DFT results

Within r2SCAN+rVV10, K3Ce2HfS6 (C2/m) is found to have a cell volume per atom of 25.8 Å³ per atom.
Within r2SCAN, La3Pd4Ge2 (C2/m) is found to have a reflectivity at 450 nm of 44 %, a reflectivity at 550 nm of 45 %, a reflectivity at 633 nm of 55 % and a reflectivity at 650 nm of 57 %.
Ra2Cu2CmNbO8 (P4/mmm) was studied in r2SCAN+U, where its total magnetic moment equals 0.00 μB per formula unit.
Within r2SCAN+rVV10, ZrSeS (P63mc, hexagonal) is found to have a Pugh's ratio B/G of 1.66, a compressional wave velocity of 3.72 km s⁻¹, a shear wave velocity of 2.15 km s⁻¹, a Debye velocity of 2.39 km s⁻¹, a Debye temperature θD of 245 K and a minimum lattice thermal conductivity κ_min of 0.53 W/(m·K).